solid Ti(C13H21)Cl3 (C13H21 has SMILES CCCC[c-]1c(C)c(C)c(C)c1C), molecular crystal, orthorhombic, Pbca, Z = 8 by r²SCAN+rVV10//rev-vdW-DF2 (remark: the same calculation in rev-vdW-DF2 missed its lab check on differences between like compounds) -> static sublimation energy (no vibrations) 133.4 kJ/mol, sublimation enthalpy at 298 K (estimated as the static energy minus 2RT) 128.5 kJ/mol
gas-phase reaction GeH3(NH2) → GeH2 + NH3 by r²SCAN-D4//PBE0-D3(BJ) (remark: not checked against measurements) -> reaction enthalpy at 298 K 157.7 kJ/mol
yttrium substituted for hafnium and complexed with one oxygen vacancy at the head-to-tail 90° (011) domain boundary in orthorhombic HfO₂ (space group Pca21), a twin that exchanges b and c, by the operation (a,c,b), charge +1, defect at (0.5, 0, 0.5) and (0.25, -0.25, 0.75) of the non-polar parent's cell, 3-fold O site, one defect per 74 Å² of wall, wall moving with oxygen staying in its cation tetrahedron by HSE06 on r²SCAN+rVV10 geometries (remark: not checked against measurements; the periodic cell distorts the wall's potential step; the wall slides freely from some places; only estimated from the clean wall's barrier; uncorrected for its images' field, which can attract the wall) -> highest overall climb for the wall to pass the defect (easier direction) 0.938 eV, highest overall climb for the wall to pass the defect (harder direction) 1.025 eV
CoSi₂ (Fm3̄m), interstitial cobalt (Coᵢ) by PBEsol + dilute-defect thermodynamics (remark: not checked against measurements) -> effective formation energy at low temperature (stoichiometric crystal) 0.51 eV